crystal; system; method; remark; result
the gas-phase ion-pair formation e⁻ + Ir(O)H → IrO⁺ + H⁻ + e⁻; -; B2GP-PLYP-D3(BJ)//ωB97X-D3(BJ); not checked against measurements; thermodynamic threshold (T = 0 K) 11.95 eV
2nd TS of Si-Sn scission in SiGeSn wet etching (etchant HF, water solvent, cluster model SiH2(OH)-SnH3); "3 further explicit waters, etchant at 1 mol/L, associative path; at this point: 2 H transfers"; B3LYP-D4/C-PCM; -; "silicon–tin separation along the bond to the leaving group 2.608 Å; imaginary frequency (absolute value) 432 cm-1"